Simulation summary

[PET-OMAD-S (machine-learned potential)] 6R-CaSi2 [R-3m], neutral H interstitial, 24-atom cell, Si-rich: formation energy = 0.21 eV
[r2SCAN+D3(BJ)-ATM] tetragonal Ga4PdSc5 [P4/mmm, no. 123], neutral Sc antisite on the Pd site (ScPd), 40-atom cell, chemical potentials of the pure elements (remark: doubtful: it includes the strain energy of another functional's geometry): formation energy = 2.54 eV
[r2SCAN meta-GGA] monoclinic In2Zn3Ba2 [C2/m, no. 12], neutral vacant Zn site (VZn) (6-fold site), 28-atom cell, chemical potentials of the pure elements: formation energy = 0.70 eV
[SevenNet-l3i5 (machine-learned potential)] trigonal Mn2ZrLiSe6 [P-3m1, no. 164], neutral Zr antisite on the Se site (ZrSe) (next to 3 Li and 3 Mn), 30-atom cell, chemical potentials of the pure elements (remark: doubtful: it includes the strain energy of another functional's geometry): formation energy = 2.27 eV
[HSE06 hybrid DFT] tetragonal Sn2Ag6Sr [P4/mmm, no. 123], neutral vacant Sn site (VSn), 36-atom cell, chemical potentials of the pure elements (remark: doubtful: it includes the strain energy of another functional's geometry): formation energy = 1.20 eV
[WC] monoclinic MoTiZr3C5 [Cm, no. 8], neutral vacant C site (VC) (site 5 of 5), 30-atom cell, chemical potentials of the pure elements (remark: doubtful: it includes the strain energy of another functional's geometry): formation energy = -0.51 eV
[PET-OMAD-S (machine-learned potential)] monoclinic Ti5HfC3 [C2/m, no. 12], neutral vacant Ti site (VTi) (site 3 of 4), 36-atom cell, chemical potentials of the pure elements: formation energy = 4.80 eV
[r2SCAN meta-GGA] CdZn2STe2 [C222], neutral Te vacancy, 24-atom cell, from the pure elements: formation energy = 2.06 eV
[TM] cubic Zn2ZrSc [Fm-3m, no. 225], neutral Zr antisite on the Sc site (ZrSc), 32-atom cell, chemical potentials of the pure elements (remark: doubtful: it includes the strain energy of another functional's geometry): formation energy = 0.01 eV
[MS-B86bl] tetragonal NiMoSrP2 [I-4m2, no. 119], neutral vacant Ni site (VNi), 25-atom cell, chemical potentials of the pure elements (remark: doubtful: it includes the strain energy of another functional's geometry): formation energy = 1.59 eV
[r2SCAN meta-GGA] trigonal Zn3Cd3SeTe5 [P3m1, no. 156], neutral Cd antisite on the Te site (CdTe) (site 5 of 5), 36-atom cell, chemical potentials of the pure elements: formation energy = 2.83 eV
[HSE06 hybrid DFT] triclinic Hf2Sc2N3 [P-1, no. 2], neutral vacant Hf site (VHf), 28-atom cell, chemical potentials of the pure elements (remark: doubtful: it includes the strain energy of another functional's geometry): formation energy = 3.43 eV